Calculated properties

PBEsol on r2SCAN geometries run on extra Ga atom in borosilicate glass with four B to 15 Si, charge state q = +2, electron chemical potential at midgap, average over the cells' most stable sites (remark: not checked against measurements; the glass is a bond-switching model) finished: solution energy (against bulk Ga) = 4.51 eV, solution energy (against a free Ga atom) = 1.45 eV